{"formula": "Tl3Cd2Cl7", "sg": "Pbam, no. 55", "xc": "r²SCAN+rVV10", "centre of gravity of the occupied Cl 3p states with respect to the top of the valence band [eV]": -2.27}
{"formula": "Rb2Li2ThSe4", "sg": "C2/m", "xc": "r²SCAN+rVV10", "centre of gravity of the occupied Se 4p states with respect to the top of the valence band [eV]": -1.12}